formula  method  result
c-C(CH3)CH2CH2CH2CH/Pt(111)  rev-vdW-DF2  shortest C–Pt bond length between adsorbate and surface 2.12 angstrom; longest C-C bond length in the adsorbate 1.54 angstrom
cyclo[CH2CH2CH2CHCH2CH2CHCH]* on Si-terminated PtSi(011) (lattice axes b < a < c)  rev-vdW-DF2  shortest C–Pt bond length between adsorbate and surface 2.29 angstrom; shortest C–Si bond length between adsorbate and surface 1.90 angstrom; longest C-C bond length in the adsorbate 1.55 angstrom